## silicon (Si) (space group Fd3̄m), substitutional Sb on the Si site at the 90° Shockley partial dislocation, Burgers vector 1/6⟨112⟩, line along ⟨110⟩, glide plane (111), core structure: glide set, with the double-period reconstruction, one defect per 15.4 Å of line
r2SCAN results
remark: this method missed its lab check
defect–dislocation interaction energy at defect charge q = +1, with attraction counted as positive: 0.30 eV